DFT results

Q: What does r2SCAN give for the (1$\bar{1}$0) surface plane of Ni$_{16}$GeP$_5$ (P$\bar{1}$) (treated as non-magnetic)?
A: The surface formation energy is 1.89 J/m2.

Q: What does r2SCAN+rVV10 give for ZrTaC$_2$ (R$\bar{3}$m)?
A: The bulk elastic modulus is 288 GPa.

Task: estimate the r2SCAN result for Hf$_5$Al$_3$C (P6$_3$/mcm).
Answer: rigidity modulus 83 GPa and Young's modulus 204 GPa

Task: estimate the G₀W₀@r2SCAN result for AgMg$_2$InTe$_4$ (I$\bar{4}$2m).
Answer: calculated fundamental band gap from G₀W₀ 2.42 eV

Q: What does HSE06 with spin-orbit coupling where it matters, at 300 K give for PrCuS2 (P21/c) (remark: without spin-orbit coupling)?
A: The hole density-of-states effective mass (HSE06) is 0.75 mₑ.

Task: estimate the r2SCAN result for AgCuHgGeTe$_4$ (I$\bar{4}$).
Answer: volume 30.4 Å^3/atom

Task: estimate the DD-RSH-CAM with spin-orbit coupling result for Cu$_2$CdO$_4$ (I4$_1$/a).
Answer: calculated VBM–CBM gap 2.47 eV

Task: estimate the r2SCAN+D4 result for MoSeS (molybdenum sulfide selenide) (P$\bar{3}$m1).
Answer: rigidity modulus 28 GPa and Young's modulus 70 GPa

Q: What does r2SCAN with independent particles and HSE06's gap give for hexagonal perovskite Ba$_5$Nb$_4$O$_{15}$ (gap: HSE06, wavelength: 589, thickness: 500)?
A: The variation of the optical absorption onset with polarisation is 0.07 eV, the abs. coeff. (589 nm) is 0.00 per μm, the photovoltaic efficiency limit for an absorber thickness of 500 nm is 0.0 %, the ε$_∞$ (IPA) is 4.54 and the constringence is 27.6.

Q: What does the study of a defect (r2SCAN, along one configuration coordinate) give for a Co dopant on an Y site in Ba$_3$Y$_2$O$_6$ (I4/mmm)?
A: The defect luminescence FWHM at 300 K is 0.65 eV and the Huang-Rhys factor of the defect is 21.5.

Q: What does r2SCAN give for Co$_2$AlGe$_2$ (P3m1)?
A: The heat of formation is -0.21 eV/atom.

Task: estimate the r2SCAN result for TbRh₂Sn (#139) (remark: 4f moments left out).
Answer: net magnetization 0.00 μB per atom